Computed values

zinc-blende GaAs (F-43m), Mg on Ga's site next to a vacancy of As, charge -2, atom: Mg with 3 As at 2.61 to 2.72 Å and 2 Ga at 2.89 to 3.30 Å, part of the defect | HSE06 ΔSCF on r2SCAN geometries (remark: such values missed their lab check, which had only other elements; one k-point can split like atoms by about 0.3 eV; the frozen core may make Mg's shifts 10 to 20% too large) | ΔEB(Mg 2p) relative to Mg_Ga (q = -1) 0.57 eV
ordered Mg0.25Zn0.75Se (P-43m), ruthenium substituting for zinc, ordered alloy | DD-RSH-CAM (remark: less sure for a partly filled d or f shell) | (2+/+) CTL above the VBM 0.33 eV | (2+/+) CTL below the CBM 3.04 eV | (+/0) CTL above the VBM 0.90 eV | (+/0) CTL below the CBM 2.47 eV | (0/-) CTL above the VBM 2.54 eV | (0/-) CTL below the CBM 0.83 eV
a-In-Ga-O (cation ratio In:Ga = 1:2), O atom (bonded to 1 In and 2 Ga; 3.29 Å from the defect) at interstitial H (charge -1; as H on metal; nearest metals Ga at 1.7 Å, In at 2.1 Å, Ga at 2.5 Å, Ga at 3.1 Å and Ga at 3.4 Å) | DFT (r2SCAN) (remark: not checked against measurements; a learned potential made the glass; usually not the lowest form at this charge; without the cell's charged background, about 0.2 eV higher per unit of positive charge; with the core hole its sign may differ) | O 1s binding energy shift in the initial-state approximation, relative to the O mean in the pristine film -0.52 eV | ΔEB(O 1s, initial state) with respect to the same site in the defect-free cell 0.10 eV
a-HfAl2O5, one triplet O2 molecule, most favorable site in one cell, center to nearest glass atom 0.75 Å before insertion, shortest contact after insertion 2.02 Å for O–Al | r2SCAN on r2SCAN+rVV10 geometries (remark: not checked against measurements; a learned potential made the glass; bonds of the glass change; the search can miss sites where the gas takes an electron or reacts; the gas is partly an ion, which semilocal DFT favours; some of the gas's spin passes to the glass) | binding energy of the dissolved species in the host (free gas as zero, negative if bound) 0.53 eV